Calculated properties

Ti5WCo4 [P4/mmm], (101) surface, 11.8 Å film by PBEsol -> average DOS within approximately ±0.2 eV of the Fermi level 1.236 states/eV per atom
monoclinic Ti2IrGe2 [C2/m] by r²SCAN+SOC -> average DOS within approximately ±0.2 eV of the Fermi level 0.559 states/eV per atom
monoclinic InSbTe4 [C2/m] by mBEEF -> average DOS within approximately ±0.2 eV of the Fermi level 0.548 states/eV per atom
MgLa2 [P4/mmm], (110) surface, 5.3 Å film by HSEsol -> average DOS within approximately ±0.2 eV of the Fermi level 1.301 states/eV per atom
hexagonal V4InC2As [P-6m2] by r2SCAN -> average DOS within approximately ±0.2 eV of the Fermi level 0.614 states/eV per atom
hexagonal Nb4B2SnS [P-6m2], (11-20) facet, 8.2 Å thick by r2SCAN -> average DOS within approximately ±0.2 eV of the Fermi level 0.564 states/eV per atom
Y3C, (11-20)-oriented slab, thickness of about 7 Å, with substitution of the outermost Y by Lu by SG4 -> average DOS within approximately ±0.2 eV of the Fermi level 0.946 states/eV per atom
orthorhombic NbRu2NiAl2 [Amm2], (0 1 0) facet, 8.4 Å thick by r2SCAN -> average DOS within approximately ±0.2 eV of the Fermi level 0.566 states/eV per atom
orthorhombic VCr [Imma], (1 1 0) facet, 5.8 Å thick by OFR2 -> average DOS within approximately ±0.2 eV of the Fermi level 1.196 states/eV per atom
Rh2NiAl3 [P4/mmm], (110) surface, 8.4 Å film by r2SCAN -> average DOS within approximately ±0.2 eV of the Fermi level 0.404 states/eV per atom
tetragonal TiNbPdZn [P4mm], (1 1 0) facet, 5.9 Å thick by vdW-DF-cx -> average DOS within approximately ±0.2 eV of the Fermi level 0.934 states/eV per atom
monoclinic MgHf2S4 [C2/m], (0 0 1) facet, 5.5 Å thick by WC -> average DOS within approximately ±0.2 eV of the Fermi level 0.662 states/eV per atom
HfTiNbN3 [P3m1] by BLYP -> average DOS within approximately ±0.2 eV of the Fermi level 0.393 states/eV per atom
orthorhombic CaYCu2Ga4 [Amm2], (1 1 0) facet, 3.6 Å thick by PBEsol -> average DOS within approximately ±0.2 eV of the Fermi level 0.571 states/eV per atom
tetragonal Sc5GeTe4 [I4/m], (1 0 0) facet, 18.2 Å thick by BEEF-vdW -> average DOS within approximately ±0.2 eV of the Fermi level 0.613 states/eV per atom
ScNiAl [P-62m] by r2SCAN (remark: doubtful) -> average DOS within approximately ±0.2 eV of the Fermi level 0.697 states/eV per atom